an isolated pair of neutral Sr and Tl atoms, lowest electronic state found, spin-unrestricted by scalar-relativistic r2SCAN => difference between the numbers of majority- and minority-spin electrons at 1.4 Å 1, difference between the numbers of majority- and minority-spin electrons at 1.5 Å 3, difference between the numbers of majority- and minority-spin electrons at 1.6 Å 3, difference between the numbers of majority- and minority-spin electrons at 1.8 Å 3, difference between the numbers of majority- and minority-spin electrons at 2 Å 3, difference between the numbers of majority- and minority-spin electrons at 2.2 Å 3
an isolated pair of neutral He and Xe atoms, lowest electronic state found, spin-unrestricted by scalar-relativistic CCSD(T) (remark: unlike r2SCAN's) => difference between the numbers of majority- and minority-spin electrons at 0.45 Å 2
isolated neutral Cu–La atom pair, most stable electronic state found within the spin-unrestricted approach by scalar-relativistic r2SCAN => difference between the numbers of majority- and minority-spin electrons at 1.6 Å 2, difference between the numbers of majority- and minority-spin electrons at 1.8 Å 2, difference between the numbers of majority- and minority-spin electrons at 2 Å 2, difference between the numbers of majority- and minority-spin electrons at 2.2 Å 2
an isolated pair of neutral S and Ru atoms, lowest electronic state found, spin-unrestricted by scalar-relativistic MP2 (remark: unlike r2SCAN's) => difference between the numbers of majority- and minority-spin electrons at 1.2 Å 0.00, difference between the numbers of majority- and minority-spin electrons at 1.6 Å 0.00
isolated neutral Y–In atom pair, most stable electronic state found within the spin-unrestricted approach by scalar-relativistic r2SCAN => difference between the numbers of majority- and minority-spin electrons at 1.3 Å 2, difference between the numbers of majority- and minority-spin electrons at 1.4 Å 2, difference between the numbers of majority- and minority-spin electrons at 1.5 Å 0.00, difference between the numbers of majority- and minority-spin electrons at 1.6 Å 0.00, difference between the numbers of majority- and minority-spin electrons at 1.8 Å 2, difference between the numbers of majority- and minority-spin electrons at 2 Å 2
an isolated pair of neutral B and Ta atoms, lowest electronic state found, spin-unrestricted by scalar-relativistic LDA (remark: unlike r2SCAN's) => difference between the numbers of majority- and minority-spin electrons at 0.25 Å 2, difference between the numbers of majority- and minority-spin electrons at 0.3 Å 2, difference between the numbers of majority- and minority-spin electrons at 0.35 Å 2, difference between the numbers of majority- and minority-spin electrons at 0.7 Å 2, difference between the numbers of majority- and minority-spin electrons at 0.8 Å 2, difference between the numbers of majority- and minority-spin electrons at 1.3 Å 0.00
isolated neutral Se–Br atom pair, most stable electronic state found within the spin-unrestricted approach by scalar-relativistic r2SCAN => difference between the numbers of majority- and minority-spin electrons at 2.2 Å 1
isolated neutral He–Rb atom pair, most stable electronic state found within the spin-unrestricted approach by scalar-relativistic r2SCAN => difference between the numbers of majority- and minority-spin electrons at 0.07 Å 1, difference between the numbers of majority- and minority-spin electrons at 0.1 Å 1, difference between the numbers of majority- and minority-spin electrons at 0.125 Å 1, difference between the numbers of majority- and minority-spin electrons at 0.15 Å 1, difference between the numbers of majority- and minority-spin electrons at 0.2 Å 1, difference between the numbers of majority- and minority-spin electrons at 0.25 Å 1
isolated neutral Hf–Bi atom pair, most stable electronic state found within the spin-unrestricted approach by scalar-relativistic r2SCAN (remark: spin-contaminated, so the true ground state's may differ) => difference between the numbers of majority- and minority-spin electrons at 1.5 Å 1, difference between the numbers of majority- and minority-spin electrons at 1.6 Å 1, difference between the numbers of majority- and minority-spin electrons at 1.8 Å 1
isolated neutral Ni–Zr atom pair, most stable electronic state found within the spin-unrestricted approach by scalar-relativistic r2SCAN => difference between the numbers of majority- and minority-spin electrons at 1.4 Å 2, difference between the numbers of majority- and minority-spin electrons at 1.5 Å 2, difference between the numbers of majority- and minority-spin electrons at 1.6 Å 2, difference between the numbers of majority- and minority-spin electrons at 1.8 Å 2, difference between the numbers of majority- and minority-spin electrons at 2 Å 2
isolated neutral Se–Zr atom pair, most stable electronic state found within the spin-unrestricted approach by scalar-relativistic LDA (remark: unlike r2SCAN's) => difference between the numbers of majority- and minority-spin electrons at 2.2 Å 0.00
an isolated pair of neutral H and I atoms, lowest electronic state found, spin-unrestricted by scalar-relativistic r2SCAN => difference between the numbers of majority- and minority-spin electrons at 0.05 Å 0.00, difference between the numbers of majority- and minority-spin electrons at 0.07 Å 0.00, difference between the numbers of majority- and minority-spin electrons at 0.1 Å 0.00, difference between the numbers of majority- and minority-spin electrons at 0.125 Å 0.00, difference between the numbers of majority- and minority-spin electrons at 0.15 Å 0.00, difference between the numbers of majority- and minority-spin electrons at 0.2 Å 0.00